Calculated properties

Crystal, Case, Functional, Remark, Quadrupole coupling C_Q of ⁷¹Ga [MHz]
low-density a-InGaZnO4 model with ρ = 5.53 g·cm⁻³, "Ga atom (bonded to 4 O at 1.82 to 1.86 Å), melt-quench model no. 1, without defects", LAK on r2SCAN geometries, such values missed their lab check; a learned potential made the glass, 12.1